Computed values

r2SCAN+SOC run on In5 Sr1 (P6/mmm, #191) finished: V/N = 28 Å^3/atom
PBEsol+U+SOC run on Eu1 P1 Pd1 (P6₃/mmc, #194) finished: near-Fermi-level density of states (DOS, window half-width ≈ 0.2 eV) = 0.967 states/eV per atom, largest local spin magnetic moment μ_spin = 6.538 μB, maximum absolute local orbital moment = 0.432 μB
r2SCAN run on hexagonal perovskite cesium trichlorovanadate(II), (101̄0) facet, 12.4 Å film (remark: not the ground state) finished: electron affinity (EA) = 1.4 eV
r2SCAN+rVV10 run on Cu1 Ni2 P3 V18 (P3, #143) (remark: doubtful: it includes the strain energy of another functional's geometry) finished: E_form = -0.4 eV atom⁻¹
r2SCAN run on Ag1 Pd1 Zr1 (I4mm, #107) finished: a-axis lattice constant = 3.508 angstrom, lattice parameter c = 8.758 angstrom, volumetric mass density = 9.412 g cm⁻³, nearest-neighbor distance averaged over all atoms = 2.830 angstrom, minimum atomic pair distance r_min = 2.825 angstrom
LDA run on Ga3 Zn1 Zr2 (R3̄m, #166), neutral oxygen interstitial, 24-atom cell finished: near-Fermi-level density of states (DOS, window half-width ≈ 0.4 eV) = 0.436 states/eV per atom
PBEsol run on β-plumbic oxide(001), 3.4 Å film finished: surface formation energy = 0.8 J m-2
MACE-MPA-0 (machine-learned potential) run on Mo4 Nb2 W1 (R3m, #160), molybdenum-site chromium (next to 4 Mo and 4 Nb), 1 in 16 finished: substitutional energy = 0.3 eV